Calculated properties

When the reaction Rh(hfac)(CO)2* → Rh(CF3C(O)CC(CF3)O)(CO)2* + H* on Rh(211) precovered with 10.1 H per nm² (1.78 nm² cell, hfac: hexafluoroacetylacetonate) is calculated with harmonic transition-state theory on optB88-vdW//rev-vdW-DF2 (remark: the same calculation in rev-vdW-DF2 missed its lab check on clean surfaces' barriers; the barrier may be far too high, as the path may not begin at the reactant's lowest pose; may be too fast, as any rise to the separated fragments isn't counted), the log10(kf/s⁻¹) at 200 °C is 2.2, the log10(kf/s⁻¹) at 300 °C is 4.3, the log10(kf/s⁻¹) at 400 °C is 5.7 and the log10 of the reactive sticking coefficient at 300 °C, neglecting site blocking by the layer is 0.0.

We ran PBEsol + non-self-consistent spin-orbit coupling on rescaled r2SCAN geometries on a free-standing 1.09 nm diameter [110] nanowire of Nb (space group Im-3m) (24 atoms per repeat, 300 K, current along the wire) (remark: not checked against measurements; functionals differ widely on its moments) and found that its σ/σ_bulk in the constant relaxation time approximation with τ = τ_bulk is 0.295.

We ran r2SCAN on HSE06 geometries on the Y_La-O_i associate in A-lanthanum oxide (q = -1, S = 1/2, approximate Cs symmetry) (remark: this charge is never the stable one) and found that its combined contribution of all lanthanum atoms to the net spin magnetisation is -0.01 electrons, its combined contribution of all oxygen atoms to the net spin magnetisation is 1.01 electrons and its combined contribution of all yttrium atoms to the net spin magnetisation is 0.00 electrons.

When the first transition state in the aqueous cleavage of the Si-N bond of SiF2-NH in the ring SiF2NH(SiH2NH)3 (a cluster model of silicon nitride) by OH⁻ (3 further explicit waters, etchant at 1 mol/L, associative path; at this point: Si-O forms) is calculated with ωB97M-V/SMD//B3LYP-D4, the Si-N WBO (bond to leaving group) is 0.79, the IAO atomic charge at the Si centre is 1.92 e, the intrinsic atomic orbital (IAO) charge of the departing nitrogen is -1.20 e and the Si-O WBO (bond being formed) is 0.10.

When a 4-layer GaSe slab in the AbbA/BccB/CbbC/BaaB stacking order (stacking listed bottom to top, anions in uppercase) is calculated with optB86b-vdW (remark: not checked against measurements), the E_VBM − E_vac (top side) is -5.425 eV and the conduction band minimum relative to the top vacuum level is -4.308 eV.

When the gas-phase abstraction Rh(MeCp)(chd) + CH3 → Rh(cyclo[C(CH2)CHCHCHCH])(chd) + CH4 (chd: 1,3-cyclohexadiene) is calculated with PW6B95-D3(BJ)//ωB97X-D3(BJ) (remark: the same calculation in ωB97M-V missed its lab check on activation energies), the H(TS) − H(separated reactants) at 298 K on the doublet (S = 1/2) surface is 30.9 kJ/mol.

We ran r2SCAN+rVV10 on a loss peak (mostly the O-H stretch of weakly hydrogen-bonded OH bonded to Si; the higher in wavenumber of 2 such) in the infrared difference spectrum (after less before, reacting groups only, field normal to the surface, 20 cm-1 line width) of the step O-H* + InMe3 → O-InMe2* + CH4 on (101) surface of α-cristobalite SiO2 with 4.9 Q³ silanols/nm² (1.6 nm² surface cell) (remark: such values missed their lab check in r2SCAN+rVV10; the product may have lower forms) and found that its vibrational frequency in the harmonic approximation is 3773 cm⁻¹.

When the As_O defect in rhombohedral indium gallium zinc oxide (ZnInGaO4) (space group R3m) (1×10²⁰ cm⁻³ neutral defects on Ga1Zn3-coordinated oxygen sites of the ordered structure, 1 unpaired spin each) is calculated with PBEsol (partly with r2SCAN force constants) + T-matrix and Boltzmann transport (remark: the same calculation in r2SCAN missed its lab check; leaves out scattering by the defect's spin or reorientation; the real, disordered material conducts heat much less well), the defect contribution to the mean phonon scattering rate at 0.5 THz is 0.24 ns⁻¹, the defect contribution to the mean phonon scattering rate at 1 THz is 7.0 ns⁻¹, the defect contribution to the mean phonon scattering rate at 1.5 THz is 130 ns⁻¹, the defect contribution to the mean phonon scattering rate at 2 THz is 180 ns⁻¹, the defect contribution to the mean phonon scattering rate at 3 THz is 110 ns⁻¹ and the defect contribution to the mean phonon scattering rate at 4 THz is 77 ns⁻¹.